Calculated properties

crystal, space group, case, measured, theory, remark, result
GeSiC, P3m1, "(11-20) surface plane, 8.2 Å thick layer", -, DFT (PBEsol), -, average nearest-neighbor distance ⟨d_NN⟩ 1.967 Å; slab thickness d between the centres of the outermost atoms 8.276 Å; closest atom–atom distance 1.805 Å
ordered Sn₀.₂₅Si₁.₂₅Ge₀.₅C, P3m1, "neutral antisite Si on the Ge sublattice (Si_Ge) (3-fold site), calculated in a cell of 48 atoms", -, DFT (PBE), -, density of states within about 0.4 eV of the Fermi energy 0.150 states/eV per atom
ScGaAlN₃, I4mm, "Al-site Sn (Sn_Al), doped at 1 in 5, biaxially strained by -2% in the (001) plane", -, DFT (PBEsol), -, lattice parameter along the a axis 2.987 Å; lattice constant c 13.30 Å; mean dopant–neighbour distance over the 6 closest atoms 2.185 Å; relative change in volume per atom 3.546 %
Sc2AlN3, I4/mmm, -, -, r²SCAN0, -, theoretical band gap E_g 2.37 eV
wurtzite MgTe, P63mc, "neutral H interstitial, 36-atom cell", -, DFT (PBEsol), -, largest atomic shift in the host crystal 0.151 Å
ordered Hf₀.₅Zr₀.₅STe, Pm, -, -, PBE+D3(BJ), -, theoretical band gap E_g 0.00 eV
HfO2, P42/nmc, "(100) surface, 7.2 Å film", -, r2SCAN meta-GGA, doubtful: it includes the strain energy of another functional's geometry, surface energy σ 1.28 J m-2
ordered In₀.₅Ga₁.₅O₃, R3, "neutral native In interstitial (Inᵢ), calculated in a cell of 40 atoms", -, DFT (PBEsol), -, largest atomic shift in the host crystal 2.229 Å
In₄AlGaSe₃S₃, Cm, -, -, r²SCAN+D3(BJ), doubtful: it includes the strain energy of another functional's geometry, enthalpy of mixing ΔH_mix from the Cm end members In₄Ga₂Se₃S₃ and In₄Al₂Se₃S₃ -8.798 meV per atom
BaSn₅, P6/mmm, "Sn-site Ge (Ge_Sn) (4-fold site), 6.67% Ge-doped", -, DFT (PBE), -, density of states within about 0.4 eV of the Fermi energy 0.482 states/eV per atom
InGa₆As₂Sb₅, R3m, -, -, PW91, doubtful: it includes the strain energy of another functional's geometry, formation enthalpy -0.16 eV per atom
MnP, -, "thin (100)-oriented layer, roughly 8 Å in thickness, outermost P sites occupied by As", -, DFT-LDA, -, magnetic moment per atom 1.08 μB/atom
CoNiRu, Imm2, "(010) surface, 5.3 Å film", -, DFT-LDA, -, density of states within about 0.2 eV of the Fermi energy 1.780 states/eV per atom
ordered Ge₀.₇₅Si₀.₂₅, P3m1, "(11-20) surface plane, H-passivated thin film, t = 9.9 Å", -, DFT-LDA, -, ionisation energy 4.27 eV
ordered AlSb₀.₅As₀.₅, P-4m2, "neutral As vacancy (V_As), calculated in a cell of 32 atoms", -, DFT (PBEsol), -, average outward relaxation of the first-neighbor shell around the defect -0.342 Å; largest atomic shift in the host crystal 0.545 Å
alpha-quartz SiO₂, -, "(10-10) surface plane, 11.4 Å thick layer", "surface energy 1 J/m² (quartz, single crystal, (10-10) face)", WC, doubtful: it includes the strain energy of another functional's geometry, surface energy σ 2.49 J m-2